DFT results

Compound; Symmetry; Method; Density [g/cm³]; Mean distance to the nearest neighbour [Å]; Lattice constant a [Å]; Lattice constant c [Å]; Mean distance from Zr to its 3 nearest neighbours [Å]; Mean distance from Hf to its 3 nearest neighbours [Å]
Hf5ZrS3; R3; r2SCAN; 10.23; 2.587; 5.965; 17.06; 2.603; 2.591